Simulation summary

According to r²SCAN+rVV10, AgCuMgSiTe4 (#82) (remark: doubtful) has an effective mass of electrons of 0.15 mₑ. At the GGA-PBEsol level, Ca3HgF8 (#221) shows an effective mass of electrons of 0.64 mₑ. At the TASK level, Cs3Br2I (#164) (remark: doubtful) shows an effective mass of electrons of 0.59 mₑ. At the LDA level, ZrSnPtS6 (#8) shows an effective mass of electrons of 0.97 mₑ. At the MVS level, Li2TlAsSe4 (I-42m) shows an effective mass of electrons of 1.32 mₑ. According to r²SCAN, B2NP (#122) (remark: doubtful) has an effective mass of electrons of 0.37 mₑ. At the GGA-PBEsol level, KAgZn3S2O2 (#8) shows an effective mass of electrons of 0.19 mₑ. At the r²SCAN+SOC level, ZnTlAlSeTe3 (#1) shows an effective mass of electrons of 0.36 mₑ.